Q: What does WC give for Ga substituting for Si (next to 1 Hf, 5 Si, 1 Ta and 3 V) in HfTaVSi6 (P2) (1 in 24)?
A: The mean density of states in a window of roughly ±0.4 eV centred on EF is 0.298 states/eV per atom.

Q: What does DFT-HSE06 give for the Ni-Cu-Al compound NiCu4Al2 (#160)?
A: The calculated energy band gap is 0.00 eV.

Q: What does DFT-HSE06 give for neutral antisite selenium on the molybdenum sublattice (site 1 of 3) in ordered W0.25Mo0.75SSe (#25) (24-atom cell, chemical potentials of the pure elements) (remark: doubtful: it includes the strain energy of another functional's geometry)?
A: The ΔEf is 6.50 eV.

Q: What does DFT-r2SCAN give for GaAl3InBP6 (#8) (remark: doubtful: the cell and its end members may not have kept one structure)?
A: The mixing energy relative to GaAl4BP6 and GaIn4BP6 in the Cm structure is 21.71 meV atom⁻¹.

Task: estimate the DFT-r2SCAN result for a tungsten-for-tantalum substitution (15-fold site) in μ-Ta7Ni6 (1-in-28 replacement).
Answer: substitutional energy 0.53 eV

Task: estimate the optB88-vdW result for a platinum-for-cobalt substitution in La-Co-Ir compound LaCoIr (#74) (8.33% Pt-doped).
Answer: mean density of states in a window of roughly ±0.4 eV centred on EF 1.093 states/eV per atom

Q: What does DFT-PBEsol give for the (10-11) facet of Ta-Ir compound Ta7Ir6 (#166) (8.9 Å thick layer)?
A: The mean density of states in a window of roughly ±0.2 eV centred on EF is 1.000 states/eV per atom.

Task: estimate the WC result for the Ta-Ru-Rh-Al compound TaRu2RhAl2 (#99).
Answer: mean density of states in a window of roughly ±0.4 eV centred on EF 0.573 states/eV per atom

Q: What does DFT-r2SCAN give for the (010) facet of Ba-Pt-In compound Ba2Pt2In (#15) (12.4 Å thick layer)?
A: The mean density of states in a window of roughly ±0.2 eV centred on EF is 0.506 states/eV per atom.

Task: estimate the DFT-HSE06 result for CaB2O4 (P1).
Answer: cell parameter a 5.180 Å, lattice parameter b 11.96 Å and unit-cell parameter c 4.765 Å

Task: estimate the HSEsol result for the (110) facet of Ti-Ru-Cu compound Ti3Ru2Cu (#123) (8.6 Å thick layer) (remark: doubtful: it includes the strain energy of another functional's geometry).
Answer: γ_surf 2.59 J/m^2

Task: estimate the TM result for the (010) facet of iron palladium antimonide FePdSb4 (#14) (6.4 Å thick layer) (remark: doubtful: the cells may differ in a second way, such as a distortion that only some of them made, so their differences needn't come from the stated change).
Answer: mean density of states in a window of roughly ±0.2 eV centred on EF 0.517 states/eV per atom

Task: estimate the rev-vdW-DF2 result for Pd substituting for Ta in θ-TaN (P-6m2) (12.5% Pd).
Answer: mean density of states in a window of roughly ±0.4 eV centred on EF 0.284 states/eV per atom

Task: estimate the r2SCAN+rVV10 result for the (100) surface of YCo2Ge2 (P4/nmm) (6.0 Å film).
Answer: work function Φ 4.12 eV

Task: estimate the OFR2 result for neutral argon in an interstitial position in Sr-Pd-Zn compound Sr4Pd5Zn3 (#187) (36 atoms per supercell).
Answer: mean density of states in a window of roughly ±0.4 eV centred on EF 0.386 states/eV per atom

Q: What does PET-OMat-S (machine-learned potential) give for the (100) facet of Ni-In compound Ni3In (#139) (3.8 Å thick layer)?
A: The γ_surf is 1.48 J/m^2.

Task: estimate the optB88-vdW result for the (001) facet of Ag-Al compound Ag8Al (#139) (6.1 Å thick layer).
Answer: work function Φ 4.37 eV

Task: estimate the DFT-PBEsol result for the (010) facet of Pt-Ag compound PtAg (#59) (9.4 Å thick layer) (remark: doubtful: the cells may differ in a second way, such as a distortion that only some of them made, so their differences needn't come from the stated change).
Answer: work function Φ 5.16 eV

Q: What does DFT-r2SCAN give for the iridium copper oxide Ir4Cu3O12 (#204)?
A: The mean density of states in a window of roughly ±0.4 eV centred on EF is 0.736 states/eV per atom.

Task: estimate the DFT-HSE06 result for Cd3Zn3SSe5 (#1).
Answer: cell parameter a 4.140 Å, lattice parameter b 6.783 Å and unit-cell parameter c 11.05 Å

Task: estimate the SCAN result for the (110) facet of chalcopyrite silver indium selenide (#122) (10.7 Å thick layer).
Answer: ionization potential 5.88 eV

Q: What does DFT-r2SCAN give for the zirconium telluride Zr7Te (#225)?
A: The cell parameter a is 8.976 Å.

Task: estimate the DFT-r2SCAN result for Hf substituting for Zr in ZrTa2AlC2 (P63/mmc) (1 in 8).
Answer: cell parameter a 3.162 Å, unit-cell parameter c 19.26 Å, mean dopant-site bond length (CN = 6) 2.315 Å and atomic volume change ΔΩ/Ω0 -0.202 %

Q: What does DFT-PBEsol give for the (001) surface of LaAu4 (I4/mmm) (9.7 Å film)?
A: The γ_surf is 0.91 J/m^2.

Task: estimate the DFT-r2SCAN result for a tin-for-indium substitution (site 2 of 2) in ordered In0.75Al0.25N (#25) (1-in-12 replacement).
Answer: calculated widest DOS gap near the Fermi level EF 0.548 eV and calculated energy of the lowest unoccupied state relative to the highest occupied state 0.000 eV

Q: What does HSEsol give for TaNbSn (I4mm)?
A: The calculated energy band gap is 0.00 eV.

Task: estimate the optPBE-vdW result for a lead-for-gallium substitution in Ta-V-Ga compound TaV2Ga (#123) (1-in-8 replacement) (remark: doubtful: it includes the strain energy of another functional's geometry).
Answer: substitutional energy 1.84 eV

Q: What does LDA+SOC give for NaLi2LaP2 (P-3m1)?
A: The cell volume per atom is 18.0 Å³/atom.

Q: What does SevenNet-l3i5 (machine-learned potential) give for a tungsten-for-scandium substitution in Heusler ScPd2Sn (1-in-8 replacement)?
A: The substitutional energy is 3.67 eV.

Task: estimate the mBEEF result for a lead-for-arsenic substitution (4-fold site) in lanthanum rhodium nickel arsenide La2Rh4NiAs3 (#21) (1-in-9 replacement).
Answer: mean density of states in a window of roughly ±0.4 eV centred on EF 0.659 states/eV per atom, spin polarization P close to the Fermi level -13.47 %, cell spin magnetic moment 2.659 Bohr magnetons and highest spin magnetic moment among all atomic sites 0.854 Bohr magnetons

Q: What does HSE12+SOC give for the (11-20) facet of Li-Sr-Bi compound Li4SrBi2 (#166) (7.2 Å thick layer)?
A: The calculated minimum vertical band gap is 0.666 eV.

Task: estimate the r2SCAN+rVV10 result for a neutral Pt vacancy in La2Ir2Pt2P3 (I-4m2) (36-atom cell, from the pure elements).
Answer: ΔEf 1.79 eV